DFT results

r2SCAN run on Lu3AuO6 in P-1 finished: distance to the next valence band = 0.12 eV
r2SCAN run on GeAs2O7 in P-1 finished: distance to the next valence band = 0.01 eV